Computed values

When Ag₆TeS₆ (space group R3̄m, no. 166) is calculated with PBEsol, the elastic Debye temperature is 187.6 K.
We ran PBEsol on Y2SiSe (space group P4/mmm) and found that its elastic Debye temperature is 350.5 K.
We ran PBEsol on ZrLu₂O₅ (space group C2/c, no. 15) and found that its elastic Debye temperature is 397.7 K.
When Cu₂CaSiS₄ (space group I4̄2m, no. 121) is calculated with LDA, the elastic Debye temperature is 261.6 K.
We ran BEEF-vdW on InB2P2Sb (space group P3m1) and found that its elastic Debye temperature is 409.9 K.
When ZnLiCsTe₂ (space group P3m1, no. 156) is calculated with PBEsol, the elastic Debye temperature is 180.7 K.
We ran PBEsol on BiRbTe₂ (space group R3̄m, no. 166) and found that its elastic Debye temperature is 156.5 K.
We ran PBEsol on InAu₂ (space group I4/mmm, no. 139) and found that its elastic Debye temperature is 141.4 K.
When Cd₆S₃Se₂Te (space group P31m, no. 157) is calculated with PBEsol, the elastic Debye temperature is 189.9 K.
We ran r2SCAN on PdAu2In (space group P4/mmm) and found that its elastic Debye temperature is 177.2 K.
When W₂Nb₂C₃ (space group Imm2, no. 44) is calculated with PBEsol, the elastic Debye temperature is 576.6 K.
We ran HISS on CdSrOTe (space group P6₃mc, no. 186) and found that its elastic Debye temperature is 225.5 K.
When PtSi₃C₃Sn (space group Pm, no. 6) is calculated with PBEsol, the elastic Debye temperature is 379.9 K.
We ran PBEsol on InZrSc (space group I4mm, no. 107) and found that its elastic Debye temperature is 300.0 K.
We ran N12 on SrBa₂As₂ (space group P3̄m1, no. 164) and found that its elastic Debye temperature is 168.5 K.
When InAlLi₂Se₄ (space group I4̄, no. 82) is calculated with HSE06, the elastic Debye temperature is 239.8 K.
We ran PBEsol on InScNa₂I₄Br₂ (space group P1̄, no. 2) and found that its elastic Debye temperature is 124.7 K.
We ran MACE-MPA-0 (machine-learned potential) on Cr2MoCo (space group Fm-3m) and found that its elastic Debye temperature is 472.7 K.
We ran PET-OMat-S (machine-learned potential) on Al₂InPAs₂ (space group Cm, no. 8) and found that its elastic Debye temperature is 342.7 K.
When In₄IrCuSr₂ (space group Amm2, no. 38) is calculated with PBEsol, the elastic Debye temperature is 222.9 K.
We ran PBEsol on Cs2HfCl4Br2 (space group I4/mmm) and found that its elastic Debye temperature is 123.5 K.
We ran PBEsol on SnHfSi₂CGe₃ (space group Cm, no. 8) and found that its elastic Debye temperature is 305.2 K.
When AlCu (space group Pmmn, no. 59) is calculated with PET-OMAD-S (machine-learned potential), the elastic Debye temperature is 426.6 K.
When InB₃As₂Sb₂ (space group P4̄m2, no. 115) is calculated with PBEsol, the elastic Debye temperature is 392.6 K.